Relaxed structures from a DFT study of these cases:
- C on O's site with added H near the interface of amorphous Al2O3 on amorphous InGaZnO4
- C on O's site near the interface of amorphous Al2O3 on amorphous InGaZnO4

They can include metastable forms and reference structures, such as a clean host or a free molecule. Learned potentials proposed many of the starting structures, and made any amorphous part.

A periodic cell (Al52CGa20HIn20O157Zn20, charge +3), relaxed in r2SCAN:
271
Lattice="11 0 0 0 11 0 0 0 25.6374" pbc="T T T"
O 7.475 9.363 0.143
O 0.557 10.094 0.173
In 2.465 3.863 0.411
In 9.462 9.737 0.438
O 5.743 7.073 0.646
Zn 3.448 0.588 0.731
Zn 6.356 10.686 0.812
Ga 5.573 5.179 1.021
In 3.653 7.49 1.041
O 5.747 3.133 1.117
O 9.063 4.175 1.249
O 3.739 5.338 1.229
O 1.481 7.809 1.159
In 0.198 6.223 1.424
O 10.879 1.17 1.536
Zn 10.673 3.081 1.528
O 3.438 9.812 1.553
O 2.894 2.21 1.693
Zn 1.554 9.644 1.869
O 0.83 4.415 2.322
O 9.198 6.802 2.25
O 8.896 10.328 2.397
O 5.712 0.251 2.476
Ga 5.957 2.1 2.577
Zn 8.163 4.862 2.821
O 6.305 5.386 2.824
Ga 10.355 0.251 3.037
O 4.3 7.636 3.081
C 9.115 7.69 3.143
H 8.159 8.215 3.193
O 7.618 1.86 3.307
Ga 2.875 2.074 3.506
O 0.502 9.782 3.499
In 4.266 9.826 3.528
O 0.906 6.756 3.657
O 4.702 2.622 3.873
In 7.406 10.809 4.05
O 2.928 0.357 4.072
Zn 4.923 4.645 4.056
Ga 1.281 4.851 4.061
Zn 2.801 7.132 4.215
Ga 10.742 8.149 4.195
O 9.269 4.418 4.306
In 6.038 7.228 4.309
O 6.06 9.294 4.418
O 10.332 1.284 4.527
Zn 8.789 2.577 4.571
O 1.723 3.011 4.57
O 3.15 5.229 4.585
O 7.933 6.932 5.115
O 2.948 8.822 5.116
Zn 1.682 10.297 5.067
O 8.78 9.998 5.439
O 6.225 4.107 5.483
Ga 5.533 2.395 5.644
O 6.582 0.923 5.762
Zn 0.145 2.983 5.869
O 0.786 4.96 5.921
In 8.296 5.05 6.031
O 10.8 8.281 6.006
O 5.07 6.777 6.142
In 9.838 0.442 6.477
In 2.721 4.101 6.471
O 3.967 2.302 6.619
O 9.322 2.608 6.555
In 8.697 8.255 6.713
O 0.915 10.804 6.777
Zn 0.322 6.551 6.881
In 3.915 8.292 6.932
Zn 2.561 0.991 7.27
O 4.189 10.408 7.268
O 1.338 2.662 7.402
O 9.442 6.321 7.437
Zn 5.661 5.463 7.487
O 1.833 7.638 7.641
In 6.364 10.849 7.582
O 7.404 4.503 7.832
O 7.045 8.851 7.824
Ga 0.835 9.235 7.839
O 4.029 4.504 8.022
O 8.483 0.429 8.083
In 8.093 2.569 8.415
O 6.075 1.893 8.503
Ga 4.403 2.736 8.603
O 10.144 9.057 8.63
O 4.237 8.347 9.043
Zn 8.534 5.534 9.085
O 3.329 1.187 9.152
In 0.378 3.089 9.249
Ga 3.914 10.241 9.169
O 5.963 6.154 9.347
O 1.988 9.761 9.295
O 9.443 3.773 9.541
O 0.002 1.081 9.583
Zn 2.33 7.638 9.612
In 6.327 8.207 9.708
O 5.719 10.446 9.766
In 9.367 10.922 9.968
O 1.961 3.961 10.106
Zn 1.676 0.403 10.238
O 8.376 7.094 10.247
Ga 10.056 7.907 10.166
O 4.674 3.421 10.409
O 0.562 6.924 10.371
Zn 6.117 1.275 10.514
O 8.058 1.508 10.51
Ga 4.786 5.3 10.456
O 3.277 6.436 10.805
Ga 3.06 2.965 11.316
O 9.819 9.395 11.3
In 1.391 5.395 11.645
O 2.185 1.418 11.74
In 9.111 2.801 11.756
O 3.373 9.398 11.843
O 5.908 8.552 11.94
Zn 7.587 6.312 12.002
Ga 4.263 7.563 12.009
O 10.94 3.718 12.052
O 5.503 5.984 12.094
O 5.199 1.28 12.202
O 8.142 4.546 12.391
Zn 4.978 10.382 12.41
O 2.953 4.233 12.603
O 10.135 1.131 12.785
Ga 0.957 1.292 13.101
Ga 9.82 8.95 13.098
O 8.311 7.785 13.202
Ga 2.28 9.132 13.338
O 0.559 8.253 13.402
Zn 4.417 4.965 13.51
O 3.27 7.364 13.515
O 0.642 5.569 13.648
Ga 5.94 2.057 13.67
O 7.806 2.2 13.726
Al 10.972 3.982 13.822
Ga 6.706 8.476 13.768
O 1.489 10.755 13.934
O 5.906 3.849 14.03
O 6.239 10.23 14.044
Al 7.759 4.093 14.062
O 0.988 2.643 14.322
Al 0.659 6.963 14.642
O 9.492 9.945 14.58
In 9.298 1.067 14.802
O 9.48 3.872 14.809
O 7.471 5.608 15.038
O 3.109 9.257 15.104
O 5.757 7.652 15.22
Al 3.658 7.538 15.335
O 5.317 1.477 15.35
O 4.156 5.732 15.377
O 10.211 7.233 15.582
O 1.984 6.783 15.743
Al 1.931 10.445 15.677
Al 6.169 10.954 15.656
O 3.063 3.426 15.835
Al 5.851 5.722 15.863
Al 9.836 8.973 16.035
Al 1.384 2.554 16.094
Al 2.488 5.076 16.115
Al 8.658 6.494 16.054
O 7.814 0.299 16.217
O 2.216 1.022 16.295
O 10.527 1.893 16.419
Al 4.596 2.784 16.395
O 0.694 4.28 16.421
O 8.208 8.254 16.369
O 0.451 9.668 16.397
Al 9.851 3.596 16.671
O 5.753 4.116 16.79
O 5.534 9.788 16.801
Al 6.527 8.257 16.928
O 8.081 2.788 17.19
O 8.923 5.144 17.196
O 3.97 7.707 17.279
O 6.656 6.426 17.38
Al 7.305 4.29 17.616
O 2.701 10.179 17.693
Al 7.903 1.147 17.765
Al 4.183 9.35 17.835
O 4.278 1.917 17.887
O 2.603 5.246 17.875
Al 2.614 1.054 18.134
O 1.518 2.539 18.119
Al 0.962 9.582 18.112
Al 2.762 6.91 18.327
Al 1.132 4.335 18.471
O 10.257 3.487 18.555
O 1.386 7.952 18.598
O 10.186 9.074 18.602
O 6.49 0.541 18.673
Al 10.879 1.801 18.717
O 6.772 8.53 18.716
O 9.312 0.812 18.772
O 0.836 0.195 18.893
O 0.099 5.741 18.907
Al 7.221 6.815 19.128
O 7.477 4.685 19.335
Al 9.46 5.031 19.266
Al 10.695 7.426 19.296
Al 5.072 1.481 19.415
O 8.938 6.813 19.39
O 4.568 9.356 19.624
Al 9.477 10.296 19.66
Al 6.396 9.98 19.781
O 3.368 0.842 19.867
O 3.518 6.767 19.922
O 1.884 4.276 20.257
O 5.98 6.392 20.333
O 5.907 2.802 20.385
O 0.408 1.918 20.534
O 7.996 10.158 20.537
Al 6.117 4.623 20.691
Al 4.868 7.766 20.707
Al 0.929 0.21 20.769
O 5.579 0.322 20.924
O 2.024 9.782 20.889
Al 2.977 5.47 20.973
O 0.111 7.463 21.026
Al 3.729 10.418 20.953
O 9.75 4.722 21.058
O 10.411 10.363 21.122
Al 1.341 3.066 21.414
O 6.212 8.741 21.486
O 4.393 4.579 21.621
Al 6.48 1.688 21.685
Al 1.682 8.158 21.75
Al 0.166 5.779 21.836
O 3.647 8.324 21.962
O 1.945 6.335 22.104
Al 7.632 9.501 22.119
O 8.188 2.112 22.176
Al 8.741 3.863 22.206
O 7.152 4.706 22.212
O 2.728 2.398 22.355
O 0.66 4.086 22.634
O 0.932 0.433 22.654
O 3.831 10.9 22.782
Al 4.124 3.335 22.854
Al 10.639 10.139 22.864
O 9.091 9.009 23.026
O 5.563 2.282 23.099
O 7.067 10.963 23.138
Al 2.461 0.894 23.274
O 0.787 8.802 23.295
O 10.311 6.059 23.379
Al 6.617 5.696 23.577
O 5.144 6.528 23.577
Al 4.141 7.915 23.576
Al 8.329 1.168 23.722
Al 5.324 10.767 23.712
O 9.254 3.799 23.929
Al 9.431 7.446 23.858
Al 10.982 4.363 24.212
O 7.713 7.008 24.152
O 9.826 0.325 24.298
O 5.358 9.081 24.258
O 4.013 3.417 24.629
O 2.868 8.021 24.753
O 2.176 0.925 24.969
Al 5.617 2.536 25
O 6.589 4.59 25.004
Al 1.119 8.424 25.029
O 7.49 1.972 25.062
Al 6.552 8.022 25.075
O 5.159 0.721 25.24
O 0.366 2.815 25.246
Al 0.442 0.986 25.414
Ga 8.172 3.668 25.412
O 0.989 5.287 25.369
O 10.264 7.863 25.392

A periodic cell (Al52CGa20HIn20O157Zn20, charge +4, net moment 1 μB), relaxed in r2SCAN:
271
Lattice="11 0 0 0 11 0 0 0 25.6374" pbc="T T T"
O 7.433 9.273 0.173
In 9.408 9.72 0.25
O 0.503 10.083 0.172
In 2.438 3.856 0.4
Zn 3.425 0.594 0.708
O 5.747 7.05 0.709
Zn 6.199 10.533 0.793
Ga 5.545 5.15 1.028
In 3.618 7.452 1.007
O 5.789 3.118 1.148
O 1.447 7.789 1.128
O 9.065 4.211 1.205
O 3.714 5.314 1.221
In 0.122 6.227 1.371
O 10.751 1.148 1.537
Zn 10.655 3.083 1.52
O 3.435 9.809 1.504
O 2.877 2.204 1.674
Zn 1.559 9.613 1.837
O 0.771 4.442 2.313
O 5.708 0.2 2.474
O 9.173 6.735 2.482
O 8.981 10.174 2.466
Ga 6.023 2.027 2.573
Zn 8.152 4.854 2.778
O 6.275 5.354 2.847
H 9.088 9.289 2.85
O 4.252 7.655 3.022
Ga 10.464 0.264 3.107
O 7.683 1.704 3.314
Ga 2.944 2.059 3.486
O 0.537 9.742 3.502
In 4.277 9.817 3.489
O 1.05 6.742 3.646
C 9.209 7.323 3.621
O 4.775 2.568 3.885
O 2.936 0.336 4.037
Ga 1.343 4.84 4.03
Zn 4.973 4.58 4.141
In 6.033 7.189 4.077
O 9.184 4.385 4.309
Zn 2.889 7.112 4.288
Ga 10.942 8.089 4.266
In 7.388 10.785 4.264
O 8.234 7.247 4.434
O 6.087 9.222 4.369
Zn 8.845 2.505 4.542
O 1.776 3.01 4.506
O 10.391 1.254 4.618
O 3.21 5.214 4.635
Zn 1.752 10.281 5.095
O 3.041 8.815 5.152
O 6.303 4.04 5.529
O 8.861 10.043 5.594
Ga 5.552 2.352 5.693
Zn 0.205 2.887 5.784
O 6.595 0.893 5.875
O 0.76 4.91 5.873
O 5.334 6.772 6.047
O 10.917 8.26 6.062
In 8.371 4.744 6.159
In 2.718 4.103 6.487
O 3.968 2.302 6.614
O 9.324 2.642 6.603
In 9.922 0.467 6.749
O 0.998 10.757 6.798
Zn 0.333 6.479 6.885
In 4.118 8.263 6.909
In 8.848 8.368 6.934
Zn 2.638 0.926 7.239
O 1.365 2.631 7.345
O 9.336 6.295 7.282
O 4.258 10.375 7.309
Zn 5.697 5.452 7.492
O 1.923 7.505 7.617
In 6.404 10.844 7.727
O 7.03 8.809 7.834
Ga 0.939 9.122 7.789
O 7.385 4.435 7.942
O 4.051 4.51 8.021
O 8.489 0.399 8.299
O 6.045 1.88 8.539
In 8.081 2.529 8.547
Ga 4.38 2.727 8.607
O 10.24 8.902 8.565
O 4.287 8.278 9.03
O 3.326 1.166 9.123
Zn 8.481 5.55 9.118
In 0.388 3.092 9.15
Ga 3.912 10.163 9.205
O 10.958 1.055 9.342
O 2.016 9.694 9.283
O 6.001 6.126 9.369
O 9.488 3.818 9.581
Zn 2.36 7.507 9.566
In 6.356 8.188 9.751
O 5.69 10.427 9.862
Zn 1.639 0.418 10.064
O 1.911 3.955 10.119
Ga 10.096 7.915 10.175
O 8.397 7.109 10.252
In 9.412 0.173 10.408
O 4.638 3.393 10.424
O 0.568 6.879 10.384
Ga 4.798 5.271 10.455
Zn 6.023 1.333 10.551
O 7.949 1.696 10.6
O 3.281 6.373 10.818
Ga 3.01 2.949 11.315
O 9.816 9.365 11.314
O 2.12 1.384 11.622
In 1.333 5.354 11.695
In 9.131 2.984 11.756
O 3.4 9.344 11.807
Zn 7.563 6.375 12.028
Ga 4.257 7.516 12.014
O 5.924 8.495 11.978
O 5.486 5.941 12.113
O 5.139 1.257 12.246
O 10.974 3.687 12.24
O 10.081 1.012 12.392
O 8.116 4.627 12.445
Zn 4.988 10.346 12.381
O 2.89 4.157 12.658
Ga 0.863 1.226 12.933
Ga 9.816 8.953 13.122
O 8.311 7.801 13.259
Ga 2.273 9.099 13.28
O 0.538 8.249 13.408
Zn 4.397 4.901 13.494
O 3.235 7.346 13.506
Ga 5.95 2.015 13.677
O 7.827 2.179 13.701
O 0.622 5.587 13.683
Ga 6.692 8.474 13.806
O 1.458 10.727 13.824
O 5.899 3.809 14.044
Al 0.027 3.984 14.064
Al 7.726 4.095 14.085
O 6.235 10.228 14.058
O 0.732 2.36 14.339
O 9.508 10.015 14.58
Al 0.633 6.986 14.665
In 9.295 1.118 14.822
O 9.397 3.805 14.853
O 7.441 5.606 15.067
O 3.079 9.255 15.075
O 5.718 7.636 15.236
Al 3.62 7.531 15.321
O 5.317 1.469 15.363
O 4.112 5.71 15.352
O 10.185 7.268 15.607
Al 1.878 10.446 15.565
Al 6.16 10.948 15.67
O 3.022 3.386 15.763
O 1.959 6.792 15.764
Al 5.804 5.731 15.859
O 0.634 4.238 16.034
Al 2.426 5.045 16.042
Al 1.36 2.498 16.058
Al 8.63 6.52 16.056
Al 9.803 9.013 16.055
O 7.804 0.326 16.228
O 2.193 0.977 16.274
O 8.162 8.283 16.345
Al 4.568 2.786 16.366
O 0.446 9.676 16.36
O 10.484 1.875 16.542
Al 9.795 3.599 16.68
O 5.708 4.129 16.793
O 5.515 9.78 16.81
Al 6.494 8.248 16.935
O 8.051 2.829 17.23
O 8.928 5.174 17.209
O 3.947 7.686 17.27
O 6.646 6.413 17.39
Al 7.264 4.345 17.609
O 2.699 10.175 17.733
Al 7.867 1.176 17.773
O 2.484 5.207 17.813
Al 4.159 9.33 17.83
O 4.242 1.928 17.864
O 1.509 2.57 18.04
Al 2.594 1.042 18.104
Al 0.965 9.587 18.069
Al 2.71 6.875 18.28
O 10.3 3.533 18.523
O 10.16 9.089 18.545
Al 10.843 1.79 18.604
Al 1.163 4.292 18.636
O 1.355 7.949 18.575
O 6.455 0.557 18.671
O 6.742 8.522 18.724
O 0.813 0.207 18.84
O 9.267 0.831 18.785
O 0.139 5.729 19.026
Al 7.211 6.815 19.139
Al 9.452 5.048 19.249
O 7.46 4.714 19.337
Al 10.687 7.447 19.291
Al 5.034 1.506 19.393
O 8.94 6.827 19.357
O 4.549 9.359 19.626
Al 9.446 10.296 19.629
Al 6.369 9.991 19.771
O 3.333 0.872 19.857
O 3.507 6.724 19.869
O 1.983 4.2 20.28
O 5.858 2.827 20.378
O 5.969 6.404 20.353
O 0.414 1.935 20.467
O 7.973 10.136 20.525
Al 0.911 0.223 20.713
Al 6.106 4.636 20.693
Al 4.839 7.773 20.677
O 5.55 0.336 20.913
O 2.014 9.79 20.875
Al 3.71 10.453 20.924
O 9.716 4.724 21.037
Al 2.989 5.472 20.989
O 0.06 7.51 21.031
O 10.398 10.362 21.077
Al 1.346 3.019 21.426
O 6.168 8.749 21.51
Al 6.455 1.702 21.657
O 4.404 4.626 21.708
Al 1.656 8.159 21.729
Al 0.127 5.782 21.788
O 3.611 8.253 21.947
O 1.889 6.323 22.048
O 8.164 2.114 22.139
Al 7.608 9.499 22.115
Al 8.727 3.856 22.184
O 7.137 4.7 22.207
O 2.728 2.379 22.379
O 0.902 0.454 22.608
O 0.635 4.065 22.598
Al 10.632 10.14 22.812
O 3.804 10.871 22.768
Al 4.119 3.316 22.876
O 9.077 9.009 23.031
O 5.544 2.239 23.098
O 7.065 10.963 23.129
Al 2.432 0.863 23.265
O 10.306 6.038 23.347
O 0.776 8.817 23.282
Al 6.62 5.68 23.574
Al 4.136 7.996 23.573
Al 8.308 1.185 23.692
O 5.249 6.683 23.726
Al 5.315 10.825 23.692
Al 9.425 7.417 23.823
O 9.244 3.78 23.901
Al 10.971 4.351 24.18
O 7.739 6.963 24.156
O 9.804 0.326 24.269
O 5.328 9.153 24.302
O 4.017 3.411 24.646
O 2.845 8.014 24.73
O 2.131 0.888 24.956
O 7.488 1.978 25.042
Al 5.626 2.536 25.02
O 6.553 4.556 24.982
Al 6.471 7.932 25.016
Al 1.101 8.412 25.009
O 5.142 0.737 25.243
O 0.339 2.795 25.248
O 0.97 5.269 25.343
Al 0.404 0.973 25.415
Ga 8.165 3.671 25.386
O 10.254 7.821 25.365

A periodic cell (Al52CGa20HIn20O157Zn20, charge +4, net moment 1 μB), relaxed in r2SCAN:
271
Lattice="11 0 0 0 11 0 0 0 25.6374" pbc="T T T"
O 7.515 9.305 0.179
O 0.587 10.136 0.238
In 2.518 3.874 0.396
In 9.487 9.761 0.461
Zn 3.468 0.566 0.697
O 5.828 7.09 0.741
Zn 6.34 10.603 0.829
Ga 5.64 5.17 1.046
In 3.712 7.489 1.033
O 5.744 3.079 1.127
O 3.797 5.339 1.232
O 1.553 7.855 1.164
O 9.081 4.115 1.284
In 0.269 6.268 1.339
Zn 10.716 3.101 1.514
O 10.947 1.2 1.605
O 2.908 2.188 1.644
O 3.529 9.816 1.574
O 9.234 6.819 1.825
Zn 1.622 9.681 1.905
O 0.863 4.466 2.261
H 7.564 7.688 2.427
O 8.91 10.416 2.462
O 5.913 0.152 2.598
Ga 5.981 2.022 2.57
C 8.608 7.451 2.684
O 6.369 5.242 2.85
Zn 8.083 4.168 2.946
Ga 10.364 0.348 3.122
O 4.334 7.605 3.098
O 7.643 2.207 3.271
Ga 2.865 2.019 3.447
O 0.473 9.776 3.5
O 0.921 6.768 3.615
In 4.356 9.771 3.558
O 4.688 2.526 3.844
O 9.044 7.858 3.811
O 2.945 0.292 4.003
Zn 4.902 4.539 3.991
Ga 1.32 4.837 3.993
In 7.539 10.591 4.139
Zn 2.835 7.108 4.222
Ga 10.883 8.143 4.246
In 6.03 7.064 4.328
O 1.704 2.982 4.463
O 3.16 5.201 4.546
O 6.138 9.134 4.498
O 9.207 4.179 4.551
O 10.232 1.267 4.683
Zn 8.455 2.277 5.005
Zn 1.715 10.277 5.042
O 2.984 8.791 5.133
O 6.13 4.023 5.511
Ga 5.472 2.296 5.62
Zn 10.955 3.008 5.632
O 6.708 0.945 5.706
O 0.758 4.936 5.829
O 8.816 10.091 5.761
In 8.067 5.055 6.011
O 10.86 8.25 6.039
O 5.11 6.708 6.191
In 2.657 4.016 6.383
O 3.902 2.213 6.549
O 9.3 2.498 6.809
Zn 0.28 6.477 6.827
O 1.003 10.705 6.774
In 9.975 0.469 6.92
In 3.981 8.256 6.948
In 8.826 8.41 7.016
Zn 2.521 0.948 7.203
O 1.229 2.609 7.211
O 9.289 6.343 7.267
O 4.283 10.353 7.277
Zn 5.57 5.409 7.587
O 1.876 7.492 7.626
In 6.411 10.821 7.635
O 6.966 8.768 7.846
Ga 0.92 9.102 7.792
O 7.341 4.477 7.875
O 3.926 4.426 7.965
O 8.398 0.326 8.368
O 5.997 1.861 8.439
In 8.008 2.565 8.535
Ga 4.328 2.689 8.555
O 10.232 8.919 8.583
In 0.313 3.089 9.022
O 3.255 1.158 9.068
Zn 8.464 5.552 9.066
O 4.22 8.291 9.064
O 10.888 1.016 9.188
Ga 3.892 10.194 9.176
O 1.991 9.706 9.267
O 5.923 6.095 9.423
O 9.456 3.84 9.575
Zn 2.329 7.518 9.602
In 6.287 8.176 9.754
O 5.649 10.443 9.849
Zn 1.553 0.425 10.02
O 1.815 3.902 10.086
O 8.36 7.098 10.228
Ga 10.058 7.911 10.189
In 9.341 0.18 10.368
O 4.593 3.355 10.381
O 0.535 6.883 10.385
Zn 5.99 1.325 10.521
Ga 4.759 5.229 10.537
O 7.894 1.753 10.576
O 3.238 6.347 10.839
Ga 2.951 2.92 11.26
O 9.765 9.372 11.299
O 2.085 1.348 11.583
In 9.118 2.997 11.736
In 1.292 5.325 11.674
O 3.381 9.328 11.812
Zn 7.542 6.379 12.027
Ga 4.223 7.499 12.035
O 5.9 8.474 11.974
O 10.093 1.019 12.242
O 5.142 1.242 12.241
O 5.447 5.924 12.163
O 10.953 3.684 12.262
O 8.107 4.637 12.448
Zn 4.971 10.336 12.365
O 2.883 4.13 12.605
Ga 0.83 1.215 12.907
Ga 9.797 8.973 13.107
O 8.296 7.816 13.25
Ga 2.256 9.108 13.285
O 0.516 8.26 13.39
Zn 4.358 4.847 13.531
O 3.202 7.348 13.523
Ga 5.965 1.992 13.67
O 7.848 2.169 13.693
O 0.623 5.584 13.672
Ga 6.677 8.477 13.81
O 1.444 10.737 13.824
O 5.898 3.785 14.037
Al 0.012 3.985 14.079
Al 7.717 4.099 14.087
O 6.229 10.231 14.061
O 0.659 2.319 14.342
Al 0.632 6.991 14.643
O 9.511 10.055 14.56
In 9.295 1.157 14.882
O 9.38 3.808 14.871
O 7.432 5.617 15.06
O 3.066 9.265 15.076
O 5.713 7.643 15.243
Al 3.604 7.539 15.331
O 5.325 1.472 15.365
O 4.106 5.715 15.355
O 10.178 7.282 15.575
Al 1.871 10.459 15.571
O 3.022 3.392 15.747
Al 6.165 10.952 15.679
O 1.943 6.795 15.761
Al 5.801 5.751 15.866
O 0.634 4.239 16.001
Al 2.417 5.052 16.044
Al 8.629 6.531 16.047
Al 9.803 9.027 16.021
Al 1.352 2.502 16.059
O 7.808 0.337 16.246
O 2.196 0.99 16.274
O 8.166 8.301 16.334
Al 4.575 2.795 16.365
O 0.433 9.695 16.368
O 10.49 1.897 16.574
Al 9.794 3.62 16.702
O 5.716 4.143 16.79
O 5.519 9.785 16.816
Al 6.505 8.261 16.945
O 8.057 2.844 17.244
O 8.936 5.196 17.205
O 3.942 7.694 17.268
O 6.657 6.426 17.394
Al 7.272 4.366 17.618
O 2.701 10.187 17.729
Al 7.874 1.19 17.795
O 2.477 5.218 17.812
Al 4.16 9.338 17.838
O 4.255 1.946 17.87
O 1.52 2.591 18.039
Al 2.604 1.056 18.111
Al 0.965 9.601 18.08
Al 2.716 6.883 18.293
O 10.313 3.56 18.535
Al 10.857 1.812 18.621
O 1.366 7.96 18.578
O 10.183 9.109 18.588
O 6.462 0.565 18.675
Al 1.181 4.304 18.671
O 6.762 8.531 18.727
O 0.831 0.228 18.846
O 9.282 0.855 18.8
O 0.162 5.742 19.075
Al 7.232 6.827 19.15
O 7.483 4.73 19.346
Al 9.469 5.065 19.286
Al 10.706 7.468 19.322
Al 5.054 1.521 19.406
O 8.96 6.842 19.371
O 4.564 9.366 19.627
Al 9.473 10.326 19.654
Al 6.386 9.996 19.783
O 3.353 0.885 19.861
O 3.531 6.731 19.869
O 2.024 4.205 20.29
O 5.902 2.828 20.4
O 5.993 6.412 20.364
O 0.441 1.962 20.466
O 7.992 10.167 20.527
Al 0.94 0.245 20.725
Al 6.136 4.645 20.72
Al 4.863 7.782 20.681
O 5.567 0.343 20.917
O 2.046 9.809 20.882
Al 3.741 10.467 20.932
Al 3.018 5.486 21.001
O 9.726 4.748 21.07
O 0.086 7.54 21.059
O 10.423 10.402 21.099
Al 1.376 3.031 21.44
O 6.203 8.763 21.492
Al 6.502 1.687 21.677
O 4.436 4.632 21.704
Al 0.151 5.811 21.812
Al 1.69 8.187 21.752
O 3.65 8.258 21.96
O 1.919 6.343 22.054
Al 7.646 9.504 22.113
O 8.208 2.121 22.174
Al 8.757 3.865 22.224
O 7.164 4.705 22.241
O 2.768 2.393 22.376
O 0.935 0.497 22.607
O 0.662 4.088 22.599
Al 10.661 10.175 22.841
O 3.845 10.877 22.78
Al 4.164 3.322 22.869
O 9.12 9.028 23.004
O 5.576 2.226 23.111
O 7.098 10.975 23.12
Al 2.473 0.875 23.259
O 0.851 8.882 23.293
O 10.351 6.073 23.382
Al 6.68 5.698 23.616
Al 4.192 7.988 23.583
Al 8.358 1.169 23.719
O 5.278 6.657 23.745
Al 5.358 10.818 23.704
Al 9.485 7.475 23.849
O 9.286 3.813 23.938
Al 0.022 4.374 24.19
O 7.793 6.998 24.17
O 9.858 0.332 24.312
O 5.399 9.144 24.287
O 4.063 3.421 24.633
O 2.914 8.064 24.756
O 2.193 0.891 24.95
Al 5.654 2.522 25.022
O 6.627 4.585 25.037
Al 6.552 7.973 25.044
Al 1.173 8.5 25.029
O 7.518 1.976 25.051
O 0.407 2.819 25.244
O 5.2 0.71 25.276
O 1.063 5.291 25.32
O 10.361 7.935 25.339
Ga 8.217 3.657 25.426
Al 0.479 1.001 25.453
